First-principles data

With DFT-r2SCAN, we obtain for V5Mo4Al [P4/mmm] a universal anisotropy index A^U of 0.34.
With r2SCAN+rVV10, we obtain for Sn(100)/rock salt-structured HfC(110) a work of separation of 2.44 J/m^2, a work of adhesion (lesser of the work of separation and twice the metal surface energy) of 1.19 J/m^2 and a Young's contact angle of 0 °.
Calculations on the 197Au Mössbauer spectrum of Pt2AuGe4 [C2/m] with DFT-r2SCAN yield an Au quadrupole splitting of -2.69 mm/s, an Au-site Vzz of -23.0 ×10²¹ V/m² and a quadrupole asymmetry parameter for gold of 0.80.
With r2SCAN+rVV10 shifted to the HSE06 gap, we obtain for TiRb2I4Cl2 [C2/m] a coefficient of direct absorption for 589 nm light of 6.4 per μm.
With DFT-r2SCAN, we obtain for AlYO3 [Pmc21] (remark: signs depend on the cell's orientation) a second-harmonic generation coefficient d32 of -0.01 pm/V.
Calculations on Rh2CrGe [I4/mmm] with r2SCAN + SOC yield an orbital contribution to the Cr magnetic moment with spins oriented along the c axis of 0.005 μ_B and a Cr orbital moment for magnetization along the a axis of 0.018 μ_B.
With r2SCAN + SOC, we obtain for negative charge carriers (e⁻) in MoW3Se4S4 [P3m1] (remark: The undoped crystal's own electrons and holes change the coefficient by 10 μV/K or more up to 10¹⁸ per cm³ at 900 K, and the second set's often at heavier doping and lower temperature too. Those values hang on the gap, and on giving electrons and holes the same relaxation time. r2SCAN usually makes a gap too narrow. HSE06 gives these bands a gap of 0.95 eV) a maximum power factor per unit relaxation time (PF/τ) for Seebeck magnitudes ≥ 100 μV/K at 600 K of 20 ×10¹⁰ W/(m K² s).
With r2SCAN + SOC, we obtain for Sr2Co5B4 [Fmmm] a magnetic anisotropy energy density of 0.069 MJ/m³ and a MCA energy of 0.019 meV per magnetic atom.
With DFT-HSE06, we obtain for F on Te's site in HgGa4Sb4Te [R3m] a (+/-) level relative to the valence band maximum of 0.45 eV and a (+/-) level's depth below the conduction band minimum of 0.12 eV.
With r2SCAN + SOC, we obtain for holes in the valence band of Sn3Sr5 [I4/mcm] (remark: The undoped crystal's own electrons and holes change the coefficient by 10 μV/K or more up to 10²¹ per cm³ at 300 K, up to 10²¹ at 600 K and up to 10²¹ at 900 K, and the second set's often at heavier doping and lower temperature too. Those values, of which some even have their sign reversed, hang on the overlap, and on giving electrons and holes the same relaxation time. r2SCAN can close a real gap. HSE06 gives these bands no gap) a Seebeck coefficient at 300 K and a carrier concentration of 1e+19 cm⁻³ of -7 μV K⁻¹.
Calculations on Al2Ir2NiFeV2 [P-4m2] with r2SCAN + SOC yield an orbital contribution to the Fe magnetic moment with spins oriented along the c axis of 0.027 μ_B, an orbital contribution to the Ni magnetic moment with spins oriented along the c axis of 0.021 μ_B, a Fe orbital moment for magnetization along the a axis of 0.025 μ_B and a Ni orbital moment for magnetization along the a axis of 0.020 μ_B.
With DFT-r2SCAN, we obtain for Ca2LaIr [Pnma] a La-site Vzz of 3.80 ×10²¹ V/m² and a quadrupole asymmetry parameter for lanthanum of 0.09.